DFT results

O8Ti3W in P2 by r²SCAN => magnetic moment per atom 0.17 μB/atom